Formula	Space group	System	Theory	Remark	Result	expt.
ordered In0.25Ga0.25Al0.5P	P-42m	-2.4% uniaxial strain along [001]	GFN1-xTB (tight binding)	-	average volume per atom 22.5 Å^3/atom	-
zinc-blende cadmium monosulfide	-	+2% uniaxial strain along [001]	PBE+D3(BJ)	doubtful	static dielectric constant κ 9.8	unstrained CdS (P63mc): static permittivity = 9.53 (compressional-mode transducer orientation)
As4OSe	Pc	at 1 GPa	r2SCAN+D3(BJ)	-	computed VBM–CBM gap 0.00 eV	-
In3AlSb4	Pmm2	-	DFT (PBE)	-	average volume per atom 34.8 Å^3/atom	-
As5In6P	P3m1	-1.2% biaxial strain in the (0001) plane	r2SCAN+D3(BJ)-ATM	-	ΔE vs. the undeformed cell 3.290 meV/atom; ⟨σ∥⟩ (tension positive) -1.609 GPa	-
Cs2PbHgBr6 (cesium lead mercury bromide)	P4/mmm	-	PET-OMat-S (machine-learned potential)	-	average volume per atom 40.1 Å^3/atom	-
CoCuAl2 intermetallic	P4/mmm	-	SevenNet-0 (machine-learned potential)	-	E_form -0.44 eV per atom	-
Pb2SnTiO6 (lead tin titanium oxide)	P4/mmm	-	DFT (PBE)	-	average volume per atom 13.3 Å^3/atom	-
NbS6SbSr	P312	-	MACE-MPA-0 (machine-learned potential)	-	bulk modulus K 41 GPa	-
ordered Al0.5In0.5GaO3	P-3m1	-	PBE0	-	computed minimum direct band gap 4.677 eV	-
antiferrodistortive strontium titanium trioxide	-	+2% uniaxial strain along [001], other dimensions held	rigid-ion Morse (force field)	doubtful	ΔE vs. the undeformed cell 3.583 meV/atom; uniaxial tensile stress (negative in compression) 4.597 GPa	-
AsSb3Se3Te3	Cm	at 2 GPa	PBE+D3(BJ)	-	average volume per atom 26.7 Å^3/atom	-
Li8PbO6	R-3	-	DFT (PBEsol)	without LO-TO splitting	highest-frequency Γ mode without LO–TO splitting 610 1/cm	-
alpha-sodium iridate	-	+0.75% uniaxial strain along [100]	SevenNet-l3i5 (machine-learned potential)	-	average volume per atom 11.8 Å^3/atom	-
simple cubic elemental tin	-	-	rSCAN	-	Fermi velocity averaged over the Fermi surface 13.51 10⁵ m/s	-
Br2Cl2GaK	C2/m	-	DFT-LDA	-	average volume per atom 25.3 Å^3/atom	-